Computed values

compound & space group & method & net magnetic moment μ [μB per atom] \\
\hline
TiNbZn & Fmm2 & DFT (r2SCAN) & 0.00 \\
YSc2ZrSb2 & I4mm & DFT (r2SCAN) & 0.25 \\
Pd$_2$Ca$_6$N & No. 14 & DFT (r2SCAN) & 0.03 \\
NpNaP$_2$O$_7$ & No. 5 & r2SCAN+U & 0.36 \\
CoCaF$_4$ & No. 140 & r2SCAN+U & 0.00 \\
Fe2CrGe & I4/mmm & DFT (r2SCAN) & 0.46 \\
ZnRh$_2$Fe & No. 123 & DFT (r2SCAN) & 0.00 \\
CoAgKBr$_4$ & No. 82 & r2SCAN+U+rVV10 & 0.43 \\
ScYCa & No. 12 & DFT (r2SCAN) & 0.00 \\
NaCaCrH6 & F-43m & DFT (r2SCAN) & 0.00 \\
In$_5$Cr$_2$Ti$_4$ & No. 10 & DFT (r2SCAN) & 0.00 \\
RuFeV$_{14}$ & No. 123 & DFT (r2SCAN) & 0.03 \\
KFe3Cl8 & C2/m & r2SCAN+U+rVV10 & 0.42 \\
Zn$_2$SrF$_7$ & No. 65 & DFT (r2SCAN) & 0.10 \\
OsCa$_2$Li$_3$O$_6$ & No. 12 & DFT (r2SCAN) & 0.00 \\
Pt$_5$FeP & No. 123 & DFT (r2SCAN) & 0.00 \\
InCuCsBr$_6$ & No. 1 & r2SCAN+rVV10 & 0.00 \\
Co$_2$K$_2$Cl$_7$ & No. 4 & r2SCAN+U+rVV10 & 0.00 \\
AgNiLa$_4$ & No. 11 & DFT (r2SCAN) & 0.00 \\
CuY$_8$Ge$_5$ & No. 82 & DFT (r2SCAN) & 0.06 \\
InMnCsCl$_6$ & No. 149 & r2SCAN+U+rVV10 & 0.56 \\
CaCo2Ga2 & P4/nmm & DFT (r2SCAN) & 0.00 \\
Pd$_{15}$NiFe$_4$ & No. 123 & DFT (r2SCAN) & 0.98 \\
AgNa$_2$K$_3$F$_9$ & No. 12 & DFT (r2SCAN) & 0.07 \\